Q: What does LAK on r2SCAN geometries give for an O atom (bonded to 1 In, 1 Ga and 2 Zn; 2.44 Å from the defect) at an O vacancy (charge 0; the missing O was bonded to 2 In, 1 Ga and 1 Zn; nearest metals Ga at 1.4 Å, Zn at 1.6 Å, In at 2.5 Å, In at 2.9 Å and Ga at 3.1 Å) in low-density a-InGaZnO4 (ρ = 5.53 g/cm³) (remark: such values missed their lab check; a learned potential made the glass; the sign means little, as η is near 1)?
A: The C_Q(¹⁷O) is 2.53 MHz.